Computed values

compound, space group, system, method, remark, result
CaCeAlSiO6, #146, H in an interstitial position (H_i), r2SCAN+U, may include the filling of a band, binding energy of one added H atom -3.79 eV
MoTeSe, P31c, -, rev-vdW-DF2, -, "barrier to sliding 0.37 meV/Å²; barrier to sliding, at the harder gap if there are two 0.37 meV/Å²"
Ca2ScAlO5 (calcium scandium aluminum oxide), #62, (100) surface plane, r²SCAN, -, surface energy 1.4 J/m²
Bi3SbTe6, #166, -, r2SCAN+D4, -, bulk modulus 27 GPa
ordered Sn0.25Ge0.75, #122, -, HSE06, -, net magnetic moment 0.0 μB per atom
RaO2 (radium oxide), #139, -, r2SCAN+rVV10, -, shear modulus 38 GPa; Young's modulus 99 GPa
NiF3, R-3, -, r2SCAN+U, -, largest atomic moment 1.68 μB; magnetisation 0.27 T; lead of parallel spins over the best other order 10 meV per magnetic atom
NiIr11PtCdSn12Bi2, #156, -, r²SCAN, -, volume 20 Å³ per atom
YAl3N4, Cm, (31-3) surface, r2SCAN+rVV10, -, surface energy 1.5 J/m²
BeGeAsP, Cc, -, r²SCAN, -, shear modulus 64 GPa; Young's modulus 154 GPa
Mo3Te2O15, #9, -, r²SCAN, -, net magnetic moment 0.0 μB per atom
Ti5Si2Sb2, #64, -, r²SCAN, -, net magnetic moment 0.0 μB per atom